Simulation summary

Within r²SCAN+rVV10, a Cl atom (in ClF2; bonded to 2 F, and to O of the surface) of reacted ClF3 (split into ClF2 (on O) and F (on Ti)) on clean anatase TiO2(101) surface (θ = 0.86 nm⁻²) (remark: other products may be lower) is found to have a smallest bonded Cl–F distance of 1.64 angstrom, a d_max(Cl–F) of 1.73 angstrom, a Cl(adsorbate)-O(surface) bond distance of 1.80 angstrom and a z coordinate relative to the highest non-hydrogen atom of the slab without adsorbate of 1.7 angstrom.
A defect pair of a Cu interstitial and a Sn-for-Hf substitution (Cu_i–Sn_Hf) in monoclinic hafnium oxide (charge 0, spin 1/2, about C1 symmetry, nucleus: Cu with 3 O at 1.97 to 2.03 Å, 1 Sn at 2.45 Å and 2 Hf at 2.75 Å, part of the defect, 2.45 Å from the atom with the most spin) was studied in PBEsol on HSE06 geometries (remark: not checked against measurements; this charge is never the stable one), where its nuclear quadrupole coupling constant e²qQ/h of ⁶³Cu equals -25.4 MHz.
Within PBEsol on HSE06 geometries, Zr on Si's site next to interstitial Li in α-quartz SiO2 (space group P3221) (charge 0, spin 1/2, about C2 symmetry, nucleus: Zr with 4 O at 1.95 to 2.08 Å, part of the defect and with the most spin) (remark: not checked against measurements) is found to have a quadrupole interaction constant eQV_zz/h for zirconium-91 of -53.7 MHz.
A surface Zr atom (bonded to 6 O; 1.8 Å below the adsorbate-free surface's top heavy atom) beside intact adsorbed GaEt3 on ZrO2(-111) (monoclinic, hydroxylated, bridging OH at 4.5 nm⁻²) (θ = 0.75 nm⁻²) was studied in r²SCAN ΔSCF on r²SCAN+rVV10 geometries (remark: its lab check passed, but had no case like this; its calibration, in a metal, may not carry over; a bond of the surface opens; less sure for a transition metal in a compound), where its BE(Zr 3d5/2) relative to E_vac of the surface prior to adsorption (single-line experimental calibration) equals 186.12 eV.
Within binary-encounter-Bethe (BEB) theory on G0W0 levels//ωB97X-D3(BJ), gaseous Hf(NMe2)2 (name: bis(dimethylamido)hafnium) (remark: not checked against measurements) is found to have an electron-impact ionisation rate coefficient for Maxwellian electrons at kT = 2 eV of 3.5e-15 m³/s, an electron-impact ionisation rate coefficient for Maxwellian electrons at kT = 3 eV of 1.5e-14 m³/s, an electron-impact ionisation rate coefficient for Maxwellian electrons at kT = 5 eV of 5.7e-14 m³/s and an electron-impact ionisation rate coefficient for Maxwellian electrons at kT = 10 eV of 2.1e-13 m³/s.
Within r²SCAN with HSE06 band edges, a Si-for-O substitution (Si_O) in tetragonal germanium dioxide (growth conditions chosen to minimise the dopant's formation energy, chemical potentials of -3.61 eV (Si) and -2.73 eV (O) referenced to the elements) (remark: an unsure finite-size correction; not checked against measurements) is found to have an energy of formation for net charge +6 with the electron chemical potential at the VBM of -5.49 eV, an energy of formation for net charge +5 with the electron chemical potential at the VBM of -3.91 eV, an energy of formation for net charge +4 with the electron chemical potential at the VBM of -2.77 eV and a defect formation energy with EF halfway between the VBM and CBM of 4.74 eV.
the reaction Mo((CH3)3CN)2(N(CH3)2)2* → Mo((CH3)3CN)2(CH3NCH2)(N(CH3)2)* + H* on Mo(110) precovered with 14.3 Si per nm² (1.75 nm² cell) was studied in harmonic transition-state theory on rev-vdW-DF2 (remark: this method missed its lab check on clean surfaces' barriers), where its log10 of the reaction probability per gas-surface collision at 300 °C equals -5.8.
The reaction Si-CH3 + CH3OH → Si-OCH3 + CH4 of one molecule with one Si-CH3 bond in organosilica glass (SiCOH) with equimolar CH3 and Si (model composition Si22C22O33H66) (scission of one 1.84 Å bond chosen for its low-lying transition state, with 3 O and 1 C around the attacked silicon and 3 H and 1 Si around the leaving carbon, whose other bonds lie 111°, 111° and 112° from it) was studied in PBE0-D3(BJ) on r²SCAN+rVV10 geometries (remark: the glass is a bond-switching model), where its computed E_LUMO − E_HOMO at Γ for the starting cell without the molecule equals 7.60 eV, its computed cell bandgap at the Γ point with the molecule adjacent, prior to reaction equals 7.66 eV, its computed zone-centre energy gap of the cell at the reaction's saddle point equals 7.31 eV and its computed zone-center band gap of the reacted supercell equals 7.67 eV.
hydrogen interstitial (H_i) in amorphous InGaZnO4 (N = 168 atoms, sample 5, EF − E_CBM = 0, with respect to ½H2) was studied in DD-PBE0 (remark: a learned potential made the glass; not checked against measurements), where its formation energy at the most stable site in charge state -1 (hydride only at charge -1) equals 0.05 eV.
Within r2SCAN meta-GGA, a Ge-for-P substitution (Ge_P) in GaP (gallium phosphide) (total magnetization (μB): 1 for q = 0, 0 for q = -1) (remark: depends on the cell's size; such barriers missed their lab check, and real ones can be far lower) is found to have a non-radiative hole-capture barrier by Marcus theory, starting from charge state -1 of 0.02 eV.
Within GGA-PBEsol, O diffusion along the Σ11 (113)[1-10] symmetric tilt grain boundary in fcc Ag (remark: the same calculation in r2SCAN missed its lab check) is found to have an energy of substitutional O above the most favourable O configuration there of 0.80 eV and an energy of O in the interstitial position above its ground-state configuration there of 0.00 eV.
Within ωB97M-V/SMD//B3LYP-D4, the aqueous cleavage of the Si-O bond of Si(CH3)F2-OSiH3 (a cluster model of a low-k organosilicate) by H3PO4 (3 further explicit waters, etchant at 1 mol/L, associative path) (remark: this method missed its lab check) is found to have an electronic part (gas phase) of the Gibbs activation barrier at 25 °C of -74.4 kJ mol⁻¹, a continuum solvation correction ΔΔG_solv to the free-energy barrier at 25 °C of 76.2 kJ mol⁻¹, a zero-point correction to the Gibbs free energy barrier at 25 °C of 3.6 kJ mol⁻¹, a thermal enthalpy contribution to ΔG‡ at 25 °C of -5.9 kJ mol⁻¹ and an entropy correction (-TΔS) to the Gibbs activation energy at 25 °C of 68.8 kJ mol⁻¹.
Vacancy-mediated Zn diffusion in CNTi2 (space group #141) (ordered compound, not a random alloy, X_Ti–V_Ti pair (X = migrating atom)) was studied in RPBE on r²SCAN geometries (remark: the same calculation in r2SCAN missed its lab check; diffusion in real samples may be far faster), where its activation energy of diffusion with equilibrium vacancies, referenced to bulk Ti equals 8.86 eV.
W substituted on the Co sublattice at the Si-terminated CoSi2(111) ‖ N-terminated WC-type TaN(0001) coincidence interface (0.86 nm² of interface per solute atom, surface cell ratio 7:12, relative rotation 10.9°, residual TaN strain -2.2% / -2.2%) was studied in r2SCAN meta-GGA (remark: this method missed its lab check; an idealized interface, with no sites tried inside the TaN; a lower structure may exist; the clean interface may be only metastable; the conductor would break within itself first; the fracture surfaces are metastable), where its solute-induced change in the work of separation per solute atom in the Rice-Wang model, solute on the TaN side after fracture (negative = embrittling) equals 0.37 eV and its change in work of separation per unit area, solute on the TaN fracture surface equals 0.07 J m-2.
GaP (F-43m) with a substitutional oxygen concentration of 1.5×10²¹ cm⁻³ (6.25% of the phosphorus sublattice) (periodic dopants in charge state q = 0, undoped lattice parameters from r2SCAN, w/o SOC) was studied in TASK on r²SCAN geometries (remark: not checked against measurements), where its computed average position of the spin-minority impurity-derived gap band with respect to the valence band top equals 1.99 eV, its computed minimum energy E_min of the impurity-derived minority-spin gap states (vs. VBM) equals 1.48 eV, its computed energy from the top of the valence band to the top of the minority-spin impurity band within the bandgap equals 2.17 eV, its electron filling of the in-gap impurity band (minority spin) equals 9 %, its weight of the minority-spin in-gap impurity states on the O site equals 8 % and its contribution of the atoms neighboring O to the minority-spin in-gap impurity band equals 38 %.
the gas-phase ligand-exchange reaction Mo(CH2CHCH2)4 + Zn(C2H5)2 → Mo(CH2CHCH2)3(C2H5) + Zn(CH2CHCH2)(C2H5) was studied in PW6B95-D3(BJ)//ωB97X-D3(BJ) (remark: not checked against measurements), where its enthalpy of reaction at 298 K equals 48.3 kJ mol⁻¹.